DFT results

According to LDA, Zr₂GaC (P6₃/mmc, no. 194) has a density of states N(E) averaged over approximately EF ± 0.2 eV of 0.373 states/eV per atom. At the WC level, PtNi5 (P-62m) shows a density of states N(E) averaged over approximately EF ± 0.2 eV of 1.830 states/eV per atom, an electron spin polarization in an energy window around EF of -79.99 % and a largest local magnetic moment (spin contribution) of 0.724 μB.